First-principles data

At the ωB97M-V//ωB97X-D3(BJ) level, the gas-phase ion-pair formation e⁻ + BMeCl → BMe⁺ + Cl⁻ + e⁻ (remark: not checked against measurements) shows a reaction threshold energy from thermochemistry at 0 K of 9.20 eV.
According to PBE0-D3(BJ)//ωB97X-D3(BJ), the gas-phase dissociative electron attachment e⁻ + NiCl2(py) → NiCl(py)⁻ + Cl (py: pyridine) (remark: not checked against measurements) has a reaction threshold energy from thermochemistry at 0 K of 2.31 eV.
At the B2GP-PLYP-D3(BJ)//ωB97X-D3(BJ) level, the gas-phase dissociative ionization e⁻ + AlH3(OMe2) → AlH2(OMe2)⁺ + H + 2 e⁻ (remark: not checked against measurements) shows a reaction threshold energy from thermochemistry at 0 K of 8.80 eV.
At the ωB97M-V//ωB97X-D3(BJ) level, the gas-phase DEA channel SnH(NH2)2 + e⁻ → SnH(NH2)⁻ + NH2 (remark: not checked against measurements) shows a reaction threshold energy from thermochemistry at 0 K of 1.08 eV.